compound & symmetry & system & functional & remark & result \\
\hline
tetragonal Ta$_{3}$W$_{2}$Fe & P4/mmm, tetragonal & Cu replacing Fe, 1 in 4 & PET-OMat-S (machine-learned potential) & - & substitution energy 0.84 eV \\
orthorhombic TiNb$_{2}$Si$_{6}$ & C222, orthorhombic & - & SG4 & - & volume per atom 14.1 Å^3/atom \\
InGa5N2As4 & Pm & Se substituting for As (site 3 of 4), 1 in 8 & PBEsol & - & substitution energy -0.39 eV \\
cubic Ti$_{4}$Mn$_{4}$Co$_{4}$Sn$_{3}$Ge & P$\bar{4}$3m, cubic & - & HSE06 & - & heat of formation 0.08 eV/atom \\
monoclinic Be$_{2}$Sn$_{2}$PAs$_{3}$ & C2, monoclinic & - & WC & doubtful: it includes the strain energy of another functional's geometry & heat of formation -0.19 eV/atom \\
tetragonal Al & I4/mmm, tetragonal & substitutional Ir dopant, 1.56% Ir & HSE06 & - & DOS within ~0.4 eV of E$_{F}$ 0.326 states/eV per atom \\
rhombohedral Ni$_{3}$Au$_{3}$Te$_{8}$ & R$\bar{3}$m, rhombohedral & Cu replacing Au (6-fold site), 1 in 6 & PBEsol & - & DOS within ~0.4 eV of E$_{F}$ 0.619 states/eV per atom \\
tetragonal Ti$_{4}$MnCo$_{5}$ & P4/mmm, tetragonal & - & PBEsol & - & unit-cell parameter a 2.935 Å; c-axis lattice parameter 14.44 Å; ρ 7.225 g/cm^3; ⟨d$_{NN}$⟩ 2.521 Å; minimum atomic pair distance r$_{min}$ 2.496 Å \\